Calculated properties

Calculations on the isolated neutral Cr–Pt diatomic system (lowest electronic state found) with scalar-relativistic r2SCAN yield a gap from the lowest to the next electron configuration found with the atoms 0.8 Å apart of 0.95 eV, a gap from the lowest to the next electron configuration found with the atoms 0.9 Å apart of 0.91 eV, a gap from the lowest to the next electron configuration found with the atoms 1 Å apart of 0.79 eV, a gap from the lowest to the next electron configuration found with the atoms 1.1 Å apart of 0.37 eV, a gap from the lowest to the next electron configuration found with the atoms 1.2 Å apart of 0.09 eV and a gap from the lowest to the next electron configuration found with the atoms 1.3 Å apart of 0.09 eV.
Calculations on the isolated neutral Cs–Hg diatomic system (lowest electronic state found) with scalar-relativistic r2SCAN yield a gap from the lowest to the next electron configuration found with the atoms 3.75 Å apart of 0.66 eV.
With scalar-relativistic r2SCAN, we obtain for an isolated pair of neutral Ca and Sc atoms (lowest electronic state found) a gap from the lowest to the next electron configuration found with the atoms 0.2 Å apart of 0.80 eV, a gap from the lowest to the next electron configuration found with the atoms 0.25 Å apart of 0.74 eV, a gap from the lowest to the next electron configuration found with the atoms 0.3 Å apart of 0.40 eV, a gap from the lowest to the next electron configuration found with the atoms 0.7 Å apart of 0.68 eV, a gap from the lowest to the next electron configuration found with the atoms 0.8 Å apart of 0.52 eV and a gap from the lowest to the next electron configuration found with the atoms 0.9 Å apart of 0.11 eV.
Calculations on the isolated neutral He–Tc diatomic system (lowest electronic state found) with scalar-relativistic r2SCAN yield a gap from the lowest to the next electron configuration found with the atoms 0.3 Å apart of 0.86 eV, a gap from the lowest to the next electron configuration found with the atoms 0.7 Å apart of 0.97 eV, a gap from the lowest to the next electron configuration found with the atoms 1.1 Å apart of 0.81 eV, a gap from the lowest to the next electron configuration found with the atoms 1.2 Å apart of 0.65 eV, a gap from the lowest to the next electron configuration found with the atoms 1.3 Å apart of 0.51 eV and a gap from the lowest to the next electron configuration found with the atoms 1.4 Å apart of 0.40 eV.
Calculations on the isolated neutral Pd–Tl diatomic system (lowest electronic state found) with scalar-relativistic r2SCAN yield a gap from the lowest to the next electron configuration found with the atoms 0.4 Å apart of 0.73 eV, a gap from the lowest to the next electron configuration found with the atoms 0.45 Å apart of 0.06 eV, a gap from the lowest to the next electron configuration found with the atoms 0.5 Å apart of 0.80 eV, a gap from the lowest to the next electron configuration found with the atoms 0.9 Å apart of 0.34 eV, a gap from the lowest to the next electron configuration found with the atoms 1.2 Å apart of 0.84 eV and a gap from the lowest to the next electron configuration found with the atoms 1.3 Å apart of 0.15 eV.
With scalar-relativistic r2SCAN, we obtain for an isolated pair of neutral Mg and K atoms (lowest electronic state found) a gap from the lowest to the next electron configuration found with the atoms 3.25 Å apart of 0.54 eV and a gap from the lowest to the next electron configuration found with the atoms 3.5 Å apart of 0.68 eV.
With scalar-relativistic r2SCAN, we obtain for the isolated neutral Na–Ni diatomic system (lowest electronic state found) a gap from the lowest to the next electron configuration found with the atoms 0.7 Å apart of 0.64 eV, a gap from the lowest to the next electron configuration found with the atoms 0.8 Å apart of 0.32 eV, a gap from the lowest to the next electron configuration found with the atoms 0.9 Å apart of 0.25 eV, a gap from the lowest to the next electron configuration found with the atoms 1 Å apart of 0.64 eV, a gap from the lowest to the next electron configuration found with the atoms 1.5 Å apart of 0.70 eV and a gap from the lowest to the next electron configuration found with the atoms 1.6 Å apart of 0.32 eV.
With scalar-relativistic r2SCAN, we obtain for an isolated pair of neutral Zr and Hg atoms (lowest electronic state found) a gap from the lowest to the next electron configuration found with the atoms 0.35 Å apart of 0.47 eV, a gap from the lowest to the next electron configuration found with the atoms 0.45 Å apart of 0.09 eV, a gap from the lowest to the next electron configuration found with the atoms 0.5 Å apart of 0.42 eV, a gap from the lowest to the next electron configuration found with the atoms 0.6 Å apart of 0.21 eV, a gap from the lowest to the next electron configuration found with the atoms 0.7 Å apart of 0.20 eV and a gap from the lowest to the next electron configuration found with the atoms 0.8 Å apart of 0.04 eV.